Calculated properties

Task: estimate the DFT (r2SCAN) result for CuSiAsS (space group R3m, rhombohedral).
Answer: formation energy from the elements -0.37 eV per atom

Q: What does DFT (PBEsol) give for Sc3NiCu2 (space group Cmmm)?
A: The formation energy from the elements is -0.35 eV per atom.

Q: What does PET-OMat-S (machine-learned potential) give for ZnAl2Se3S (space group Cm, monoclinic)?
A: The formation energy from the elements is -0.87 eV per atom.

Q: What does MACE-MPA-0 (machine-learned potential) give for Pb3Sc4O9 (space group R-3, rhombohedral)?
A: The formation energy from the elements is -2.67 eV per atom.